Task: estimate the optB86b-vdW result for Ti3Hf2C2N3 in #139 (+1.6% equibiaxial strain in (001)).
Answer: calculated band gap 0.00 eV

Task: estimate the SCAN result for MgAgCd2 in #225.
Answer: electronic DOS in a window of about ±0.2 eV centered on the Fermi energy 0.224 states/eV per atom and average vF 14.03 10⁵ m/s